First-principles data

Calculations on NaO₁₅V₆ in Cm, no. 8 with r2SCAN yield a shear modulus G of 45 GPa and a modulus of elasticity in tension of 114 GPa.
Calculations on OZn with r2SCAN+rVV10 yield a density of 5.77 g/cc and a cohesive energy (E_coh) of 3.93 eV/atom. As measured, it has a density of 5.675 g/cm³ (wurtzite, 298 K, X-ray) and a cohesive energy of 3.76 eV per atom (wurtzite).
Calculations on DyFe6Ga6 in Immm with r2SCAN yield an energy gain of the most stable altermagnetic configuration over the lowest non-altermagnetic one of -126.0 meV per magnetic atom.
Calculations on S₇Te in P2₁, no. 4 with HSE06 yield a calculated energy gap of 2.55 eV.
Calculations on CO2 in P42/mnm with r2SCAN yield a shear modulus G of 4 GPa and a modulus of elasticity in tension of 10 GPa. Measurements on CO2 (solid, Pa-3) find a Young's modulus of 13.12 GPa (80 K).
Calculations on Cr₂Nb₁₁O₈ in I4/mmm, no. 139 with r2SCAN yield a ΔE_f of -1.59 eV/atom.
Calculations on AsCdSn in R3̄m, no. 166 with r2SCAN+rVV10 yield a density of 5.86 g/cc, an E_compound − E_competing phases of 28 meV per atom, a cohesive energy (E_coh) of 2.71 eV/atom and an electronic DOS g(E_F) of 0.06 per eV per atom.
Calculations on GdLa₄O₇ in Cm, no. 8 with r2SCAN yield a ΔE_f of -3.54 eV/atom.
With r2SCAN, we obtain for Fe₆O₁₂PoSr₄Te in I4mm, no. 107 a magnetic moment of 0.00 μB per atom.
With r2SCAN+rVV10, we obtain for the (111) surface of Ba2HgSn in Fm-3m (another cut) a surface formation energy of 0.57 J m⁻².
With r2SCAN, we obtain for Co₃NiU₄ in P4̄m2, no. 115 a shear modulus G of 118 GPa and a modulus of elasticity in tension of 291 GPa.
With r2SCAN, we obtain for D019 Co3Pt in P63/mmc an exothermicity of reaction with solid S of 0.92 eV per S atom and a relative mass increase Δm/m_0 for the first S uptake step of 21.6 %.
Calculations on Y2MoN4 in Fddd with r2SCAN yield a magnetic moment of 0.00 μB per atom.
With r2SCAN, we obtain for CuMgMo2N2 in P63/mmc (remark: the magnetic order is undecided) a magnetic moment of 0.00 μB per atom.
Calculations on Au₄Nb in I4/mmm, no. 139 with r2SCAN yield a calculated energy gap of 0.00 eV.
Calculations on Nb3Fe3B in Fd-3m with r2SCAN yield an atomic volume of 14.0 Å^3/atom.
Calculations on F₄N₂NiO₂ in C2/m, no. 12 (start: HSE06) with G0W0@HSE06 yield a G₀W₀(HSE06) fundamental gap of 3.74 eV, a minimum spin-conserving direct band gap (HSE06+G0W0) of 3.76 eV, a CBM exchange splitting (G0W0, HSE06 starting point) of 0.00 eV and a VBM spin splitting (G0W0, HSE06 starting point) of 0.00 eV.
With r2SCAN, we obtain for AgAlSr in Pmmn, no. 59 a ΔE_f of -0.24 eV/atom.
Calculations on O₄TcV in I4₁md, no. 109 with a test of r2SCAN's magnetic order (no splitting calculated) (remark: not an altermagnet) yield an average altermagnetic spin splitting (HSE06) of 0.000 eV.
Calculations on Mn2ZnAl in Fm-3m with r2SCAN yield a density of 5.96 g/cc, a cohesive energy (E_coh) of 3.05 eV/atom and an electronic DOS g(E_F) of 0.501 per eV per atom.
With PBEsol, we obtain for As₃CrV₂Zr₃ in I4/mmm, no. 139 a shear modulus G of 78 GPa and a modulus of elasticity in tension of 202 GPa.
With r2SCAN, we obtain for ZrTiO4 in C2/m a magnetic moment of 0.00 μB per atom.
Calculations on Ge₂Te in P6₃/mmc, no. 194 with r2SCAN+rVV10 yield a ΔE_f of 0.23 eV/atom.
With r2SCAN, we obtain for CoRu in Pmma, no. 51 a magnetic moment of 0.00 μB per atom.